First-principles data

| Compound | Case | Method | Remark | Segregation energy relative to the same defect in bulk NiSi (negative = favourable) [eV] |
|---|---|---|---|---|
| diffusion of the pair of substitutional Mo and a vacancy on Ni sites along the (110) twin boundary in MnP-type NiSi | - | DFT-r2SCAN | not checked against measurements | -0.96 |
| diffusion of the Ni vacancy along the coincidence interface of Pnma NiSi(010) with Ta-terminated WC-type TaN(0001) | near-coincidence 5:19 cell, rotated through 7.4°, TaN layer under 3.5% and -3% in-plane strain | DFT-PBEsol | the same calculation in r2SCAN missed its lab check; an idealized interface | -1.03 |